DFT results

Within HSE, a neutral S-on-Se antisite (site 2 of 2) in Ge6S3Se2Te [Cm] (36-atom cell, from the pure elements) (remark: doubtful: it includes the strain energy of another functional's geometry) is found to have an energy of formation of 0.0 eV.
Within r²SCAN, neutral P on the As site (PAs) in As<sub>2</sub>PTe<sub>3</sub>Y<sub>6</sub> [P-1, triclinic] (36-atom cell, from the pure elements) is found to have an energy of formation of -0.2 eV.